{"formula": "Si-N cleavage reaction in silicon nitride wet etching by aqueous HF2⁻ (model cluster Si(NH2)2F-NHSiH3)", "case": "plus 6 explicit H2O, etchant conc. 1 M, proceeding associatively", "xc": "r2SCAN-D4/SMD//B3LYP-D4", "remark": "this method missed its lab check", "Gibbs energy of the third intermediate relative to the separated reactants (adduct, 25 °C) [kJ/mol]": -47.6, "Gibbs energy of the fourth transition state relative to the separated reactants (2 H transfers, 25 °C) [kJ/mol]": -19.5, "Gibbs energy of the fourth intermediate relative to the separated reactants (adduct, 25 °C) [kJ/mol]": -22.3, "Gibbs energy of the fifth transition state relative to the separated reactants (Si-N breaks, 25 °C) [kJ/mol]": -4.6}
{"formula": "the aqueous cleavage of the Si-O bond of Si(NH2)2(OH)-OSiH3 (a cluster model of silicon oxynitride) by F⁻ with NH4⁺", "case": "3 further explicit waters, etchant at 1 mol/L, its parts already together, associative path", "xc": "ωB97M-V/C-PCM//B3LYP-D4", "remark": "this method missed its lab check", "Gibbs energy of the third intermediate relative to the separated reactants (adduct, 25 °C) [kJ/mol]": -25.4, "Gibbs energy of the fourth transition state relative to the separated reactants (Si-O breaks, 25 °C) [kJ/mol]": 39.1, "Gibbs energy of the product complex relative to the separated reactants (25 °C) [kJ/mol]": 7.4}
{"formula": "the aqueous cleavage of the Si-N bond of Si(OSiH3)(NH2)2-NHSiH3 (a cluster model of silicon oxynitride) by HF with HCl", "case": "3 further explicit waters, etchant at 1 mol/L, its parts already together, associative path", "xc": "ωB97M-V/C-PCM//B3LYP-D4", "remark": "this method missed its lab check", "Gibbs energy of the third intermediate relative to the separated reactants (adduct, 25 °C) [kJ/mol]": -138.1, "Gibbs energy of the fourth transition state relative to the separated reactants (Si-N breaks, 25 °C) [kJ/mol]": -112.4, "Gibbs energy of the product complex relative to the separated reactants (25 °C) [kJ/mol]": -126.7}
{"formula": "the aqueous cleavage of the Si-Si bond of SiF3-SiH2OH (a cluster model of silicon) by HF2⁻", "case": "3 further explicit waters, etchant at 1 mol/L, associative path", "xc": "PBE0-D3(BJ)/SMD//B3LYP-D4", "remark": "this method missed its lab check", "Gibbs energy of the third intermediate relative to the separated reactants (with the bond broken and a new group on the center, 25 °C) [kJ/mol]": 30.0, "Gibbs energy of the fourth transition state relative to the separated reactants (Si-O forms, 25 °C) [kJ/mol]": 42.8, "Gibbs energy of the fourth intermediate relative to the separated reactants (with the bond broken and a new group on the center, 25 °C) [kJ/mol]": 22.5, "Gibbs energy of the fifth transition state relative to the separated reactants (3 H transfers, 25 °C) [kJ/mol]": 29.4, "Gibbs energy of the product complex relative to the separated reactants (25 °C) [kJ/mol]": -146.3}